Calculated properties

r²SCAN+rVV10 predicts that a surface O atom (bonded to 2 Zn, and to Si of the adsorbate; level with the adsorbate-free surface's top heavy atom) beside reacted SiH4 (split into SiH3 (on O) and H (on Zn)) on clean wurtzite ZnO(10-10) (adsorption density 0.75 nm⁻²) (remark: other products may be lower) has a bond length d(O-Zn) of 2.03 Å and a r(O_surf–Si_ads) of 1.65 Å.